ordered Sr0.5Ca0.5CuSb in P-3m1, no. 164 by r²SCAN => formation enthalpy -0.8 eV per atom
LiCu2VSe4 in P-42m, no. 111 by r²SCAN => formation enthalpy -0.8 eV per atom
CsCuF4 in I4/mcm, no. 140 by r²SCAN => formation enthalpy -2.1 eV per atom
Y3Zn4Sn2 in C2/m by r²SCAN => formation enthalpy -0.6 eV per atom
TaNi3Pd2 in Cmmm by r²SCAN => formation enthalpy -0.2 eV per atom
BaAu11Ge in C2/m, no. 12 by r²SCAN => formation enthalpy -0.2 eV per atom
Na3I2Br in I4/mmm, no. 139 by r²SCAN+rVV10 => formation enthalpy -1.6 eV per atom
Ni4Ge3Te in Pmm2, no. 25 by r²SCAN => formation enthalpy -0.2 eV per atom
CuPdO3 in Cmc2_1, no. 36 by r²SCAN => formation enthalpy -0.5 eV per atom
Zn4Al in R-3m, no. 166 by r²SCAN => formation enthalpy 0.0 eV per atom
Y6C2OSe3 in C2/m, no. 12 by r²SCAN => formation enthalpy -1.8 eV per atom
LiAg2US4 in P2/m by r²SCAN => formation enthalpy -1.0 eV per atom